Simulation summary

Within r2SCAN meta-GGA, intermetallic NiRuGaAl in Pmmm is found to have an electron occupation of the 4p subshell per gallium atom of 2.2, a DOS-weighted average of E − E_F over occupied Ga 4p states of -4.70 eV, an electron occupation of the 3p subshell per aluminum atom of 2.1 and a DOS-weighted average of E − E_F over occupied Al 3p states of -4.75 eV.